Simulation summary

[r²SCAN] PPd4Sb (Cmc21, no. 36): L* value = 80, color coordinate a* = 1, colour coordinate b* = 6, C* = 6